Q: What does GGA-PBEsol give for monoclinic La2ScInO6 (P21/c) (remark: doubtful)?
A: The mean electron effective mass is 0.82 electron masses.

Q: What does PBE+D3(BJ) give for monoclinic Cd2Bi2O4BrCl (Pm)?
A: The mean electron effective mass is 0.59 electron masses.

Q: What does optB88-vdW give for monoclinic LaLuSc2Al4O12 (C2/m)?
A: The mean electron effective mass is 1.25 electron masses.

Q: What does LAK give for tetragonal RbNaF2 (P4/mmm)?
A: The mean electron effective mass is 0.54 electron masses.

Task: estimate the GGA-PBE result for rhombohedral In2AlGaO6 (R3).
Answer: mean electron effective mass 0.23 electron masses

Task: estimate the GGA-PBE result for monoclinic Zr2TiSi3O12 (P2).
Answer: mean electron effective mass 2.25 electron masses

Q: What does mBJ give for orthorhombic MgZnGeS4 (Imma)?
A: The mean electron effective mass is 0.54 electron masses.

Task: estimate the GGA-PBEsol result for tetragonal Mg2SnSiN4 (I-4).
Answer: mean electron effective mass 0.25 electron masses

Experiment gives InSe (phase not stated) an electron mass of 0.143 m_e.
Task: estimate the PBE+D3(BJ) result for ε-indium monoselenide (P-6m2).
Answer: mean electron effective mass 0.07 electron masses

Q: What does GGA-PBEsol give for K5Sr2P3 (I4/mmm)?
A: The mean electron effective mass is 0.19 electron masses.

Q: What does DFT-LDA give for Janus SnSSe (P3m1)?
A: The mean electron effective mass is 0.34 electron masses.

Task: estimate the PBE+D3(BJ) result for rhombohedral In2SeS (R3m).
Answer: mean electron effective mass 0.11 electron masses

Task: estimate the revPBE+D3(BJ) result for a 2D sheet of 1T-tin disulfide (1 layer).
Answer: mean electron effective mass 0.38 electron masses

Task: estimate the GGA-PBE result for orthorhombic Ca6N2AsP (Pmn21).
Answer: mean electron effective mass 0.42 electron masses

Task: estimate the GGA-PBE result for YInAl4N6 (Cm).
Answer: mean electron effective mass 0.30 electron masses

Task: estimate the r²SCAN+D3(BJ) result for a sheet of Hf2SnS6 (C2/m) (2 layers).
Answer: mean electron effective mass 0.46 electron masses

Q: What does DFT-LDA give for a 2D sheet of trigonal platinum disulfide (P-3m1) (1 layer)?
A: The mean electron effective mass is 0.36 electron masses.

Q: What does r²SCAN give for triclinic Ga10AlInP10As2 (P1)?
A: The mean electron effective mass is 0.26 electron masses.

Task: estimate the DFT-LDA result for orthorhombic Sn3ZnO4 (Pmm2).
Answer: mean electron effective mass 0.48 electron masses

Q: What does AM05+U give for β-Al2TiO5 (Cmcm)?
A: The mean electron effective mass is 2.69 electron masses.

Task: estimate the r²SCAN+rVV10 result for monoclinic Ge4S2TeSe (Pm).
Answer: mean electron effective mass 0.35 electron masses

Task: estimate the rSCAN result for rhombohedral GeBi2Te4 (R3m) (remark: doubtful).
Answer: mean electron effective mass 0.26 electron masses

Q: What does PBE+D3(BJ) give for a 2D sheet of trigonal copper(I) iodide (P3m1) (1 layer)?
A: The mean electron effective mass is 0.36 electron masses.

Q: What does GGA-PBE give for rhombohedral NaLiTa2O6 (R3)?
A: The mean electron effective mass is 0.91 electron masses.